Computed values

Compound & Symmetry & Case & Functional & Lowest Γ-point phonon frequency excluding acoustic modes (imaginary reported as negative) [cm^-1] \\
\hline
C6H8N2O2 & #14 & at 2 GPa & HSE06+D3(BJ) & 59.33 \\
HfTiFe3P2 & #160 & - & MACE-MPA-0 (machine-learned potential) & 96.84 \\
Nb6MoRu & #139 & - & PET-OMAD-S (machine-learned potential) & 123.1 \\
GeSeTe & - & two-dimensional (2D) nanosheet, -1% biaxial strain in its plane & SevenNet-0 (machine-learned potential) & 59.06 \\
ordered Li3As0.5Sb0.5 & #187 & - & DFT (PBEsol) & 67.86 \\
K4NiO4 & #12 & - & PET-OMat-S (machine-learned potential) & 99.05 \\
Mg2Co2Ga3 & C2/m & - & SevenNet-l3i5 (machine-learned potential) & 82.99 \\
Ba2NiO3F & P4/nmm & - & PET-OMat-S (machine-learned potential) & 44.83 \\
ordered Rb0.5K0.5PbBi & #156 & - & PET-MAD-S 1.6 (machine-learned potential) & 26.40 \\
MnAuIn & #107 & - & PET-OMat-S (machine-learned potential) & 72.34 \\
Sr2CoZnO2Te2 & #156 & - & MACE-MPA-0 (machine-learned potential) & 41.01 \\
Zn2Si & #225 & - & DFT (PBEsol) & 137.7 \\
Al6N2P3As & P3m1 & - & MACE-MPA-0 (machine-learned potential) & 52.28 \\
Co2WSi2 & #139 & - & PET-OMat-S (machine-learned potential) & 93.04 \\
Lu5Sb3S & #193 & - & PET-OMAD-S (machine-learned potential) & 41.05 \\
Mn5Fe2Co7 & #123 & - & DFT (PBEsol) & 68.37 \\
BaSrZnP2 & #36 & - & SevenNet-l3i5 (machine-learned potential) & 53.96 \\
dipotassium oxide & #136 & - & MACE-MPA-0 (machine-learned potential) & 43.77 \\
AlSbSe2Te & P3m1 & - & rev-vdW-DF2 & 51.23 \\
FeBiO4 & #88 & - & DFT (PBEsol) & 76.71 \\
C2H2N2S & Pnma & at 8 GPa & MACE-MPA-0+D3(BJ) (machine-learned potential) & 67.91 \\
La3Pt2Ge2 & #71 & - & PET-OMat-S (machine-learned potential) & 27.62 \\
Co3NiCu2 & #38 & - & EAM (force field) & 170.2 \\
RuRhPtAl & F-43m & - & PET-OMat-S (machine-learned potential) & 106.8 \\
Y2Ni3 & Cmce & - & SevenNet-0 (machine-learned potential) & 60.84 \\
GaBPAs & R3m & - & DFT (PBEsol) & 97.32 \\
Fe2Au6Ag & #12 & - & MACE-MPA-0 (machine-learned potential) & 44.87 \\
Au7Cu2 & #162 & - & DFT (PBEsol) & 47.23 \\
MgB2GeN4 & #121 & - & PET-MAD-S 1.6 (machine-learned potential) & 322.3 \\
Ir4Rh2NiAl7 & #12 & - & PET-OMat-S (machine-learned potential) & 95.89 \\
ScInTe2 & #166 & - & hybrid DFT (HSE06) & 48.71 \\
HfCrNb2C4 & C2/m & - & MACE-MPA-0 (machine-learned potential) & -65.35 \\